## gallium scandium indium nitride GaScInN₃ in I4mm
GGA-PBEsol results
formation enthalpy: -0.6 eV atom⁻¹

## Nb-W-Co compound NbWCo₆ in P-6m2
r²SCAN results
formation enthalpy: 0.0 eV atom⁻¹

## Ti-Co-Cu compound TiCoCu₂ in P4mm
optB88-vdW results
formation enthalpy: -0.1 eV atom⁻¹

## tin monosulfide in P4₂/mmc
r²SCAN results
formation enthalpy: -0.1 eV atom⁻¹
observed: SnS (Pnma): formation enthalpy = -100 kJ/mol, or -0.518 eV/atom (298 K)

## NiMo in Pm-3m
SevenNet-0 (machine-learned potential) results
formation enthalpy: 0.0 eV atom⁻¹

## Al₃BN₄ in P-43m
LDA results
formation enthalpy: -1.5 eV atom⁻¹

## Al₃Sr₂BaSi₃H₃ in R3
optB88-vdW results
remark: doubtful: it includes the strain energy of another functional's geometry
formation enthalpy: -0.5 eV atom⁻¹

## SnZnS2 in P-4m2
RPBE results
formation enthalpy: -0.4 eV atom⁻¹